formula; symmetry; functional; remark; formation energy from the elements [eV per atom]; experiment
Zr3CN2; I4/mmm; DFT (LDA); doubtful: it includes the strain energy of another functional's geometry; -1.97; -
Sn2GeSi; No. 25; rSCAN; doubtful: it includes the strain energy of another functional's geometry; 0.13; -
MgZn3O4; No. 156; PW91; doubtful: it includes the strain energy of another functional's geometry; -1.77; -
Al2NCl; No. 31; rev-vdW-DF2; -; -0.96; -
MoN; No. 194; DFT-r2SCAN; -; -0.50; MoN (phase not stated): formation enthalpy -70 kJ/mol
3C-SiC; F-43m; DFT-PBEsol; -; -0.27; formation enthalpy -66.9 kJ/mol, or -0.347 eV/atom (3C, 300 K)
CaMgZr2P4; No. 123; DFT-PBEsol; doubtful: it includes the strain energy of another functional's geometry; -1.06; -
PbCdTe2; No. 31; WC; -; -0.28; -
HfMoN2; P-3m1; DFT-PBE; -; -0.83; -
TaWRu2; Pmmm; PW91; doubtful: it includes the strain energy of another functional's geometry; -0.04; -
stannite-type Cu2HgSnSe4; -; WC; -; -0.22; -
Cs3NbAl2C3; No. 189; DFT-PBEsol; doubtful: it includes the strain energy of another functional's geometry; 0.53; -
Sc2GeSiO7; No. 8; DFT-PBE; doubtful: it includes the strain energy of another functional's geometry; -2.79; -
IrAg; No. 187; PET-OMat-S (machine-learned potential); -; 0.36; -
SiGe; P3m1; PET-OMAD-S (machine-learned potential); -; 0.02; -
Co2PdNi; No. 47; DFT (LDA); doubtful: it includes the strain energy of another functional's geometry; 0.12; -
GaB3N2Sb2; Pmm2; DFT-r2SCAN; doubtful: it includes the strain energy of another functional's geometry; 0.48; -
Mg5ZnO6; No. 65; PBE+D4; -; -2.45; -
PtPb3Se2Te2; No. 6; DFT-PBEsol; -; -0.29; -
NbReSi4; C2/m; DFT-PBE; -; -0.43; -
SiGe7; No. 156; rSCAN; doubtful: it includes the strain energy of another functional's geometry; 0.01; -
CuF; No. 139; LAK; doubtful: it includes the strain energy of another functional's geometry; -1.27; -
Nb4GeC3; No. 215; DFT-PBE; -; 0.12; -
CuSiSb2; No. 123; DFT-PBE; -; 0.48; -
LuGaSn; Imma; PET-OMAD-S (machine-learned potential); -; -0.42; -
Pt4GeSi; No. 187; DFT-PBEsol; -; -0.36; -
OsCoNiSi6; No. 156; DFT-PBEsol; -; -0.42; -
Ti8N5; No. 115; r²SCAN+rVV10; doubtful: it includes the strain energy of another functional's geometry; -1.67; -
FeCo2PtB4; No. 6; DFT-r2SCAN; doubtful: it includes the strain energy of another functional's geometry; -0.12; -
TiSiC2; P63mc; LAK; doubtful: it includes the strain energy of another functional's geometry; -0.19; -
Ba2ZrTiO6; No. 225; DFT-PBE; doubtful: it includes the strain energy of another functional's geometry; -3.16; -
GaPb2BiO6; No. 225; DFT-PBE; -; -1.09; -